Task: estimate the DFT-r2SCAN result for a (111)-oriented surface of Sr2Ge (Fm-3m, #225).
Answer: surface energy 0.44 J/m²

Q: What does r2SCAN0 give for CaHgO2 (R-3m, #166) (remark: without LO-TO splitting)?
A: The highest zone-center phonon frequency is 700 cm⁻¹.

Q: What does DFT-r2SCAN give for ZrNbN2 (R-3m, #166)?
A: The formation energy is -1.54 eV per atom.

Q: What does DFT-r2SCAN give for a (100)-oriented surface of CaMgF4 (P21/c, #14)?
A: The surface energy is 0.59 J/m².

Task: estimate the DFT-r2SCAN result for Cu2ZnGeTeS3 (P1, #1).
Answer: bulk modulus 73 GPa

Task: estimate the DFT-HSE06 result for pyrochlore Mn2In2O7.
Answer: calculated least direct gap 3.16 eV and calculated band gap with spin-orbit coupling 2.66 eV

Q: What does r2SCAN+rVV10 give for a (2-1-16)-oriented surface of Hf2Te3 (R-3, #148)?
A: The work function is 3.94 eV.

Q: What does r2SCAN+rVV10 give for Mg2CdZnS4 (I-42m, #121)?
A: The lattice thermal conductivity in its best direction at 300 K by the Boltzmann equation in r2SCAN is 10.53 W/(m K).

Task: estimate the DFT-r2SCAN result for Rb3PdO2 (Pnnm).
Answer: volume 25.3 Å³ per atom

Task: estimate the PBEsol, with the gap widened to HSE06's result for BaZnO2 (P3121, #152).
Answer: electronic permittivity with the gap widened to HSE06's 3.7 and static permittivity with the gap widened to HSE06's 15.5

Q: What does r2SCAN+rVV10 give for Ag2SiS3 (P21/c, #14)?
A: The bulk modulus is 47 GPa.

In the lab, B (phase not stated) shows a bulk modulus of 178 GPa (measurement temperature between 1 and 300 K).
Task: estimate the DFT-r2SCAN result for alpha-B.
Answer: bulk modulus 215 GPa

Q: What does r2SCAN+rVV10 give for Ga4GeTe3 (Pm-3m, #221)?
A: The calculated band gap is 0.00 eV.

Task: estimate the Boltzmann equation in the hybrid HSE06 result for Ca3SbBO3 (P63/mmc, #194) (temperature: 300).
Answer: mean lattice thermal conductivity at 300 K by the Boltzmann equation in HSE06 2.12 W/(m K), lattice thermal conductivity in its worst direction at 300 K by the Boltzmann equation in HSE06 1.98 W/(m K), ratio of the best direction's lattice thermal conductivity to the worst's at 300 K by the Boltzmann equation in HSE06 1.21, mean width of the phonons, as a share of their frequency, at 300 K by the Boltzmann equation in HSE06 6.31 % and share of the lattice thermal conductivity that is tunnelling between modes at 300 K by the Boltzmann equation in HSE06 13.65 %

Q: What does DFT-r2SCAN give for a (100)-oriented surface of NbCoSn half-Heusler (no spin)?
A: The surface energy is 2.44 J/m².

Q: What does DFT-r2SCAN give for the (10-11) surface of Ti2ZnN (P63/mmc)?
A: The surface energy is 2.00 J/m².